## Pd<sub>3</sub>CuZn<sub>2</sub> (P4/mmm, No. 123)
HSE results
lowest Γ-point phonon frequency excluding acoustic modes (imaginary reported as negative): 96.78 cm⁻¹

## Nb (Fd-3m)
GGA-PBEsol results
electrical resistivity at 300 K: 35.6 μΩ·cm
measured: Nb (bcc, Im-3m): resistivity = 15.2 μΩ cm (293 K)

## BiTeF (P6<sub>3</sub>mc, No. 186)
r²SCAN results
cell volume per atom: 27.9 Å3/atom

## BaSrZn4 (Immm)
GGA-PBEsol results
lowest Γ-point phonon frequency excluding acoustic modes (imaginary reported as negative): 31.84 cm⁻¹

## AgPS (Pnma, No. 62)
r²SCAN results
cell volume per atom: 20.8 Å3/atom

## ScCu<sub>4</sub>Zn (F-43m, No. 216)
HSE results
calculated energy band gap: 0.00 eV

## rubidium bromide (P6<sub>3</sub>/mmc, No. 194)
r²SCAN results
ε(0): 4.8
measured: RbBr (phase not stated): static permittivity = 4.9 (single crystal, 293 K, at 1 kHz)

## dibarium nitride (P4/nmm, No. 129)
r²SCAN results
remark: doubtful
density of states within about 0.2 eV of the Fermi energy: 0.521 states/eV per atom

## ScIn2N3 (P-3m1)
QSGW results
calculated energy band gap: 2.41 eV

## Y<sub>3</sub>HfCu<sub>2</sub> (P4/mmm, No. 123)
PET-OMat-S (machine-learned potential) results
cell volume per atom: 22.7 Å3/atom

## GaAlBAs<sub>3</sub> (P3m1, No. 156), biaxial ε<sub>∥</sub> = +3%, (0001) plane
LC-ωPBE results
calculated energy band gap: 5.40 eV

## CuHf2Bi3 (P-4m2)
vdW-DF-cx results
compression modulus: 91 GPa

## NaAlSe<sub>2</sub> (R3m, No. 160)
GGA-PBEsol results
n<sub>avg</sub> (long-wavelength limit, mean over directions): 2.552
birefringence Δn (n<sub>e</sub> − n<sub>o</sub>): -0.360

## AuCrS2 (R-3m, #166), under biaxial strain of +2% in the (10-10) plane, other dimensions fixed
mBEEF results
largest atomic spin magnetic moment: 3.100 μB

## VZn<sub>2</sub>Al (P4/mmm, No. 123)
r²SCAN results
calculated density: 6.313 g cm⁻³
mean nearest-neighbour distance: 2.665 Å
lattice parameter along the a axis: 3.769 Å
c: 3.864 Å
⟨d⟩ from the V site to its 12 NNs: 2.688 Å

## Sc<sub>4</sub>InC<sub>2</sub>S (P-6m2, No. 187)
LDA results
cell volume per atom: 16.1 Å3/atom